Calculated properties

[SevenNet-l3i5 (machine-learned potential)] orthorhombic MgZn2O3 (magnesium zinc oxide) (Immm, no. 71): energy relative to the Imm2 phase = 61.48 meV per atom